Simulation summary

Compound & System & Functional & Remark & Result \\
\hline
gaseous IrMe & name: methyliridium & G0W0@ωB97X-D3(BJ)//ωB97X-D3(BJ) & not checked against measurements & binding energy of occupied level 1 (counted from the highest, with levels of like energy grouped) 7.9 eV; binding energy of occupied level 2 (counted from the highest, with levels of like energy grouped) 8.7 eV; binding energy of occupied level 3 (counted from the highest, with levels of like energy grouped) 8.9 eV; binding energy of occupied level 4 (counted from the highest, with levels of like energy grouped) 9.7 eV; binding energy of occupied level 5 (counted from the highest, with levels of like energy grouped) 10.3 eV; binding energy of occupied level 6 (counted from the highest, with levels of like energy grouped) 11.6 eV \\
gaseous GeH2Et & name: ethyldihydridogermanium & G0W0@ωB97X-D3(BJ)//ωB97X-D3(BJ) & not checked against measurements & binding energy of occupied level 1 (counted from the highest, with levels of like energy grouped) 8.2 eV; binding energy of occupied level 2 (counted from the highest, with levels of like energy grouped) 10.7 eV; binding energy of occupied level 3 (counted from the highest, with levels of like energy grouped) 11.0 eV; binding energy of occupied level 4 (counted from the highest, with levels of like energy grouped) 11.8 eV; binding energy of occupied level 5 (counted from the highest, with levels of like energy grouped) 12.0 eV; binding energy of occupied level 6 (counted from the highest, with levels of like energy grouped) 13.0 eV \\
gaseous BaBr & name: barium monobromide & G0W0@ωB97X-D3(BJ)//ωB97X-D3(BJ) & not checked against measurements & binding energy of occupied level 1 (counted from the highest, with levels of like energy grouped) 5.1 eV; binding energy of occupied level 2 (counted from the highest, with levels of like energy grouped) 9.6 eV; binding energy of occupied level 3 (counted from the highest, with levels of like energy grouped) 10.0 eV; binding energy of occupied level 4 (counted from the highest, with levels of like energy grouped) 22.1 eV \\
gaseous LaOCl & name: chlorooxolanthanum & G0W0@ωB97X-D3(BJ)//ωB97X-D3(BJ) & not checked against measurements & binding energy of occupied level 1 (counted from the highest, with levels of like energy grouped) 9.1 eV; binding energy of occupied level 2 (counted from the highest, with levels of like energy grouped) 9.5 eV; binding energy of occupied level 3 (counted from the highest, with levels of like energy grouped) 9.8 eV; binding energy of occupied level 4 (counted from the highest, with levels of like energy grouped) 10.6 eV; binding energy of occupied level 5 (counted from the highest, with levels of like energy grouped) 11.0 eV; binding energy of occupied level 6 (counted from the highest, with levels of like energy grouped) 21.5 eV \\
gaseous Mg(SMe)2 & name: bis(methanethiolato)magnesium & G0W0@ωB97X-D3(BJ)//ωB97X-D3(BJ) & - & binding energy of occupied level 1 (counted from the highest, with levels of like energy grouped) 8.9 eV \\
gaseous TaEtCl4 & name: tetrachloro(ethyl)tantalum & G0W0@ωB97X-D3(BJ)//ωB97X-D3(BJ) & not checked against measurements & binding energy of occupied level 1 (counted from the highest, with levels of like energy grouped) 10.5 eV; binding energy of occupied level 2 (counted from the highest, with levels of like energy grouped) 11.2 eV; binding energy of occupied level 3 (counted from the highest, with levels of like energy grouped) 11.6 eV; binding energy of occupied level 4 (counted from the highest, with levels of like energy grouped) 12.0 eV; binding energy of occupied level 5 (counted from the highest, with levels of like energy grouped) 12.1 eV; binding energy of occupied level 6 (counted from the highest, with levels of like energy grouped) 12.5 eV \\
gaseous TiCl3(O2CH) & name: trichloro(formato)titanium & G0W0@ωB97X-D3(BJ)//ωB97X-D3(BJ) & not checked against measurements & binding energy of occupied level 1 (counted from the highest, with levels of like energy grouped) 11.5 eV; binding energy of occupied level 2 (counted from the highest, with levels of like energy grouped) 11.7 eV; binding energy of occupied level 3 (counted from the highest, with levels of like energy grouped) 12.2 eV; binding energy of occupied level 4 (counted from the highest, with levels of like energy grouped) 12.4 eV; binding energy of occupied level 5 (counted from the highest, with levels of like energy grouped) 12.7 eV; binding energy of occupied level 6 (counted from the highest, with levels of like energy grouped) 12.9 eV \\
gaseous SF3Cl & name: chlorotrifluorosulfur & G0W0@ωB97X-D3(BJ)//ωB97X-D3(BJ) & - & binding energy of occupied level 1 (counted from the highest, with levels of like energy grouped) 12.3 eV; binding energy of occupied level 2 (counted from the highest, with levels of like energy grouped) 12.9 eV; binding energy of occupied level 3 (counted from the highest, with levels of like energy grouped) 13.6 eV; binding energy of occupied level 4 (counted from the highest, with levels of like energy grouped) 14.7 eV; binding energy of occupied level 5 (counted from the highest, with levels of like energy grouped) 14.9 eV; binding energy of occupied level 6 (counted from the highest, with levels of like energy grouped) 15.7 eV \\
gaseous B(allyl)Me2 & name: (allyl)dimethylborane & G0W0@ωB97X-D3(BJ)//ωB97X-D3(BJ) & - & binding energy of occupied level 1 (counted from the highest, with levels of like energy grouped) 9.4 eV; binding energy of occupied level 2 (counted from the highest, with levels of like energy grouped) 11.2 eV; binding energy of occupied level 3 (counted from the highest, with levels of like energy grouped) 11.5 eV; binding energy of occupied level 4 (counted from the highest, with levels of like energy grouped) 12.6 eV; binding energy of occupied level 5 (counted from the highest, with levels of like energy grouped) 13.2 eV; binding energy of occupied level 6 (counted from the highest, with levels of like energy grouped) 13.7 eV \\
gaseous MoH2F & name: fluorodihydridomolybdenum & G0W0@ωB97X-D3(BJ)//ωB97X-D3(BJ) & not checked against measurements & binding energy of occupied level 1 (counted from the highest, with levels of like energy grouped) 9.2 eV; binding energy of occupied level 2 (counted from the highest, with levels of like energy grouped) 9.6 eV; binding energy of occupied level 3 (counted from the highest, with levels of like energy grouped) 11.5 eV; binding energy of occupied level 4 (counted from the highest, with levels of like energy grouped) 11.7 eV; binding energy of occupied level 5 (counted from the highest, with levels of like energy grouped) 11.9 eV; binding energy of occupied level 6 (counted from the highest, with levels of like energy grouped) 12.1 eV \\
gaseous iPrCp & name: isopropylcyclopentadienyl radical & G0W0@ωB97X-D3(BJ)//ωB97X-D3(BJ) & not checked against measurements & binding energy of occupied level 1 (counted from the highest, with levels of like energy grouped) 8.2 eV; binding energy of occupied level 2 (counted from the highest, with levels of like energy grouped) 8.3 eV; binding energy of occupied level 3 (counted from the highest, with levels of like energy grouped) 11.7 eV; binding energy of occupied level 4 (counted from the highest, with levels of like energy grouped) 11.9 eV; binding energy of occupied level 5 (counted from the highest, with levels of like energy grouped) 12.0 eV; binding energy of occupied level 6 (counted from the highest, with levels of like energy grouped) 12.2 eV \\
gaseous ScCl3(OH2) & name: aquatrichloroscandium & G0W0@ωB97X-D3(BJ)//ωB97X-D3(BJ) & not checked against measurements & binding energy of occupied level 1 (counted from the highest, with levels of like energy grouped) 11.3 eV; binding energy of occupied level 2 (counted from the highest, with levels of like energy grouped) 11.7 eV; binding energy of occupied level 3 (counted from the highest, with levels of like energy grouped) 11.9 eV; binding energy of occupied level 4 (counted from the highest, with levels of like energy grouped) 12.3 eV; binding energy of occupied level 5 (counted from the highest, with levels of like energy grouped) 12.9 eV; binding energy of occupied level 6 (counted from the highest, with levels of like energy grouped) 15.8 eV \\
gaseous Rh(NH3) & name: amminerhodium & G0W0@ωB97X-D3(BJ)//ωB97X-D3(BJ) & not checked against measurements & binding energy of occupied level 1 (counted from the highest, with levels of like energy grouped) 5.5 eV; binding energy of occupied level 2 (counted from the highest, with levels of like energy grouped) 6.5 eV; binding energy of occupied level 3 (counted from the highest, with levels of like energy grouped) 6.5 eV; binding energy of occupied level 4 (counted from the highest, with levels of like energy grouped) 6.9 eV; binding energy of occupied level 5 (counted from the highest, with levels of like energy grouped) 7.2 eV; binding energy of occupied level 6 (counted from the highest, with levels of like energy grouped) 8.0 eV \\
gaseous IrMeCl & name: chloro(methyl)iridium & G0W0@ωB97X-D3(BJ)//ωB97X-D3(BJ) & not checked against measurements; a ground state's spin is unsure & binding energy of occupied level 1 (counted from the highest, with levels of like energy grouped) 8.7 eV; binding energy of occupied level 2 (counted from the highest, with levels of like energy grouped) 8.8 eV; binding energy of occupied level 3 (counted from the highest, with levels of like energy grouped) 9.2 eV; binding energy of occupied level 4 (counted from the highest, with levels of like energy grouped) 9.2 eV; binding energy of occupied level 5 (counted from the highest, with levels of like energy grouped) 9.2 eV; binding energy of occupied level 6 (counted from the highest, with levels of like energy grouped) 9.7 eV \\
gaseous Ti(NMe2)(OH)2 & name: (dimethylamido)dihydroxotitanium & G0W0@ωB97X-D3(BJ)//ωB97X-D3(BJ) & not checked against measurements & binding energy of occupied level 1 (counted from the highest, with levels of like energy grouped) 7.0 eV; binding energy of occupied level 2 (counted from the highest, with levels of like energy grouped) 8.5 eV; binding energy of occupied level 3 (counted from the highest, with levels of like energy grouped) 10.9 eV; binding energy of occupied level 4 (counted from the highest, with levels of like energy grouped) 11.6 eV; binding energy of occupied level 5 (counted from the highest, with levels of like energy grouped) 11.9 eV; binding energy of occupied level 6 (counted from the highest, with levels of like energy grouped) 12.9 eV \\
gaseous hmds & name: bis(trimethylsilyl)aminyl radical & G0W0@ωB97X-D3(BJ)//ωB97X-D3(BJ) & not checked against measurements & binding energy of occupied level 1 (counted from the highest, with levels of like energy grouped) 9.1 eV; binding energy of occupied level 2 (counted from the highest, with levels of like energy grouped) 9.5 eV; binding energy of occupied level 3 (counted from the highest, with levels of like energy grouped) 9.9 eV; binding energy of occupied level 4 (counted from the highest, with levels of like energy grouped) 10.8 eV; binding energy of occupied level 5 (counted from the highest, with levels of like energy grouped) 11.1 eV; binding energy of occupied level 6 (counted from the highest, with levels of like energy grouped) 11.6 eV \\